DFT results

formula & symmetry & case & theory & remark & result \\
\hline
aqueous-phase rupture of the Si–O linkage by H3PO4 in tin silicate modeled as the cluster Si(OH)3-OSn(OH)3 & - & with 3 extra explicit water molecules and 1 M etchant, via an associative route & ωB97M-V/SMD//B3LYP-D4 & this method missed its lab check; includes the metal's uptake of water; the metal may hold too few waters; forms with a further bridge, which can be much lower, were left out & Eel(reactant complex) − Eel(separated reactants) -130.6 kJ/mol; electronic energy of the first transition state (Si-O bond formation) relative to the separated reactants -98.0 kJ/mol; electronic energy of INT1 (adduct) relative to the isolated reactants -106.2 kJ/mol; relative electronic energy of TS2 (H transfer, separated reactants as zero) -91.0 kJ/mol; electronic energy ΔE of intermediate 2 (adduct) referenced to the free reactants -103.7 kJ/mol; electronic energy ΔE of the third TS (transfer of H) measured from the isolated reactants -84.9 kJ/mol \\
Ru2Al3 & I4/mmm & F migration by the interstitial mechanism, in the slowest direction, along [001] & r²SCAN+rVV10 + harmonic transition-state theory on rescaled r²SCAN geometries and vibrations & not checked against measurements; the barrier differs much at the rougher settings that chose the path; most of the impurity would be trapped at vacancies, so a measured diffusivity would be lower & common logarithm of the diffusion constant in m² s⁻¹ at 100 °C -37.5; common logarithm of the diffusion constant in m² s⁻¹ at 400 °C -23.8; common logarithm of the diffusion constant in m² s⁻¹ at 800 °C -17.5; apparent activation energy of the diffusion coefficient at 400 °C 2.27 eV; log10 D0 (D0 in m²/s, T = 400 °C) -6.8 \\
Al3Sc & Pm-3m & iodine trapped by the aluminum vacancy, I coordination: 4 Sc + 8 Al, incl. E_f of the Al vacancy, μ_I from I2(g), μ_Al from elemental Al & RPBE on rescaled r²SCAN geometries & not checked against measurements & solution energy without ZPE correction 3.11 eV; zero-point-corrected dissolution energy (zero-point term from r²SCAN) 3.12 eV \\
gaseous 1,3-C4F6⁺ & - & doublet, cation of: hexafluoro-1,3-butadiene & ωB97X-D3(BJ) & - & least positive Hirshfeld charge at a single F center 0.02 e; highest net charge on an individual fluorine atom from Hirshfeld population analysis 0.06 e; least positive Hirshfeld charge at a single C center 0.08 e; highest net charge on an individual carbon atom from Hirshfeld population analysis 0.28 e; min. Hirshfeld spin on one F atom 0.02; highest Hirshfeld-partitioned spin population at a single F center 0.07 \\
bare W(110) & - & C atom (bonded to O and 2 C, and to W of the surface; one of 2 alike) of intact adsorbed hexafluoroacetylacetone (enol), coverage 0.88 per nm² & PBEsol ΔSCF on r²SCAN+rVV10 geometries & not checked against measurements & core-level C 1s binding-energy shift (relative to C bonded to O and 2 C in gaseous Hhfac, 1.23, 1.43 and 1.54 Å from its heavy neighbours, after adding the adsorbate-free surface's work function) -3.72 eV \\
Si3N4 & - & N PKA, β-Si3N4 type, PKA site: off 3-fold axes, CN = 3 (Si), cell: 182 atoms, 0 K, recoil angle to [11-20] ≈ 3°, to a PKA→neighbor bond vector = 60°, impact parameter b = 1.4 Å for N at 2.5 Å along the recoil direction & r²SCAN molecular dynamics & not checked against measurements & total formation energy of the relaxed defects left by a recoil of 24.8 eV 10.14 eV \\
the gas-phase reaction GeMe3(O2CH) → GeHMe3 + CO2 & - & - & PBE0-D3(BJ) & not checked against measurements & reaction enthalpy at 298 K 42.3 kJ/mol; entropy change of the reaction at 298 K and 1 bar 135 J/(mol K) \\
amorphous SiO2 with 4.1 OH per nm² & - & reaction O-H* + Ru(EtCp)(dmpd) → O-Ru(dmpd)* + EtCpH (Ru(EtCp)(dmpd) = (2,4-dimethylpentadienyl)(ethylcyclopentadienyl)ruthenium), 1.45 nm² cell & r²SCAN+rVV10 & not checked against measurements; one patch of a glass that a learned potential made; the slab has a lower form & reaction energy with the products still adsorbed, referenced to the separated reactants -0.38 eV; reaction energy between isolated reactants and isolated products 1.13 eV; desorption energy of the gaseous by-product 1.51 eV \\
freestanding HfO2 membrane with (001) faces and 6 cation layers, derived from the monoclinic P21/c polymorph & - & 2×1 cell, bare, doped with 1 Ti for Hf per 53 Å² cell, dopants in the middle layers & LDA on r²SCAN+rVV10 geometries & not checked against measurements & solution energy relative to rutile TiO2 and monoclinic HfO2 0.315 eV per Ti; abs. change in face-to-face E_vac offset (doped vs. undoped) 0.02 eV \\
conversion of [Cu(H2O)6]²⁺ to dissolved [Cu(C2H6O7P2)(H2O)3] in water with uptake of one C2H6O7P2²⁻ and loss of 3 H2O & - & ligand, in any protonation state: 1-hydroxyethane-1,1-diphosphonate & PBE0-D3(BJ)/SMD//B3LYP-D4 with 12 explicit outer waters & the same calculation in ωB97M-V/SMD missed its lab check; the method's mean absolute error on like measurements is 2.2 log units & log₁₀ K_bind (25 °C) 10.7 \\
aqueous [Ga(NO3)(H2O)5]²⁺ & - & octahedral, singlet, ligand bound by 1 O; ligand, in any protonation state: nitrate & B3LYP-D4/C-PCM with no outer waters & - & bond length r(O-H) at the H bearing the most positive charge 0.974 Å; zero-point energy 376.4 kJ/mol; gallium coordination number (CN) 6 \\
Mo6SbS8 & R-3 & r2SCAN structure & LAK & - & ρ₀λ product along a (constant mean free path approximation) 70.0 ×10⁻¹⁶ Ω m²; ρ₀λ product along c (constant mean free path approximation) 25.2 ×10⁻¹⁶ Ω m²; ratio λ/⟨σ⟩ of mean free path to direction-averaged conductivity (constant λ) 44.0 ×10⁻¹⁶ Ω m² \\
Rh(111) slab with a single Hf-for-Rh substitution at 4.3 Å depth & - & - & rev-vdW-DF2 & this method missed its lab check on pure metals & E_f(Hf_Rh) with respect to solid Hf and Rh -2.42 eV \\
InGaZnO4 with an amorphous structure & - & O atom (bonded to 1 Ga and 2 Zn; 3.16 Å from the defect) at an O vacancy (charge 0; the missing O was bonded to 1 Ga and 3 Zn; nearest metals Ga at 1.5 Å, Zn at 1.5 Å, Zn at 2.6 Å, Zn at 2.7 Å and Ga at 3.6 Å) & LAK on r²SCAN geometries & such values missed their lab check; a learned potential made the glass & ¹⁷O quadrupole coupling C_Q (eQV_zz/h) 4.61 MHz \\
amorphous 1:2:1 indium-gallium-zinc oxide & - & O atom (bonded to 2 In and 1 Ga; 3.04 Å from the defect) at interstitial H (charge +1; as a hydroxyl; nearest metals Ga at 2.4 Å, In at 2.6 Å, In at 2.7 Å, In at 2.9 Å and In at 3.0 Å) & HSE06 on r²SCAN geometries & such values missed their lab check; a learned potential made the glass & ¹⁷O quadrupole coupling C_Q (eQV_zz/h) 4.29 MHz \\
the aqueous oxidation of the Si-Si bond of SiH(GeH3)(SiH3)-SiH3 (a cluster model of SiGe) by HO2⁻ & - & 3 further explicit waters, etchant at 1 mol/L, an alternative to the lowest path found, multistep oxidation & ωB97M-V/C-PCM//B3LYP-D4 & this method missed its lab check & Gibbs energy of activation at 25 °C taken as the largest increase from the reactants or any preceding minimum 50.9 kJ/mol \\
gas-phase silylation SiH(N(CH3)2)3 + SiH4 → CH3N(CH3)Si(N(CH3)2)(SiH3)N(CH3)CH3 + H2 & - & - & ωB97X-D3(BJ) & - & Si-Si distance (new bond in the first product) 2.34 Å; Si-Si Mayer bond order (new bond in the first product) 0.95; q_Hirshfeld(Si) at the reaction site in the first product 0.35 e; length of the new H-H bond in the second product 0.76 Å; Mayer bond order of the newly formed hydrogen–hydrogen bond in the second product 1.00 \\
Mo(110), with half a layer of O in threefold hollows (2×1) & - & Ru atom (bonded to 8 C) of intact adsorbed RuCpEt(CO)2, coverage 0.89 per nm² & RPBE ΔSCF on r²SCAN+rVV10 geometries & not checked against measurements; less sure for a transition metal in a compound & core-level Ru 3d5/2 binding-energy shift (relative to Ru bonded to 8 C in gaseous RuCpEt(CO)2, after adding the adsorbate-free surface's work function) -1.62 eV \\
HfZrO4 & Pc & vacancy–Al complex (Va_O–Al_Hf), polar orthorhombic phase, Hf and Zr in alternate (001) planes, charge 0, spin 1/2, on the O site with 2 Hf and 2 Zr at a mean 2.19 Å, about C1 symmetry, nucleus: Zr with 6 O at 2.03 to 2.26 Å, 3.52 Å from the atom with the most spin & HSE06 & hardly checked against measurements for such a metal; the orbital term is left out, and may be large; the isotropic part lacks core polarization & ⁹¹Zr dipolar hyperfine term T (A∥ = a_iso + 2T) -12.9 MHz \\
bare Pt(111) versus amorphous SiO2 with 4.1 OH per nm² & - & initial uptake of dichlorobis(cyclopentadienyl)hafnium with no inhibitor, precursor at 10 Pa & transition-state theory on optB88-vdW//r²SCAN+rVV10 (no better than guessing on published processes) & r2SCAN+rVV10 missed its lab check on sticking probabilities; first steps on ideal surfaces, not a film's selectivity; one patch of a glass that a learned potential made; the reference surface relaxed to a lower form; the slab has a lower form; this approach missed its lab check on selectivity; uptake on Pt(111) may be too high; uptake on SiO2 may be too low & log10 of the uptake selectivity for Pt(111) over SiO2 (ratio of rates) at 250 °C 2.2; log10 of the uptake selectivity for Pt(111) over SiO2 (ratio of rates) at 350 °C 2.9 \\
S substitutional at the Mo site of freestanding single-layer 2H-MoS2 & - & - & HSE06 & - & stable charge state at midgap Fermi level 0.00 e; upper limit of the stable charge-state range 1 e; most negative stable charge state -1 e \\
vacancy-compensated Sc-doped Pca2₁ Hf0.5Zr0.5O2, Sc on 12.5% of cation sites and vacancies on 3.12% of O sites & - & film orientation (001), -2% biaxial strain, Hf14Zr14Sc4O62 simulation cell, one quasi-random structure & r²SCAN+rVV10 & the polar phase is strongly distorted & volume per cation 32.49 Å3; avg. polar displacement of anions vs. ideal fluorite lattice sites 0.207 Å; average in-plane normal stress, (σ1 + σ2)/2, tension positive -9.4 GPa \\
clean (001)-oriented C54 TiSi2 surface & - & C atom (bonded to O and 2 C, and to Si of the surface) of intact adsorbed hexafluoroacetylacetone (enol), adsorbate coverage of 0.64 per nm² & r²SCAN+rVV10 & the thin slab distorts; the surface is metastable, as it has a lower form & d(C–O) 1.47 Å; smallest bonded C–C distance 1.49 Å; maximum C–C bond length 1.52 Å; r(C_ads–Si_surf) 2.05 Å; height relative to the topmost heavy atom of the surface before adsorption 2.1 Å \\
Be-doped wurtzite ZnO with Be on 16.7% of cation sites & - & stress-free, one Zn40Be8O48 SQS, most favourable unconstrained ferroelectric reversal path identified in a cell of 48 f.u. & HSE06 on r²SCAN+rVV10 geometries & - & calculated E_gap (at the transition state) 3.09 eV \\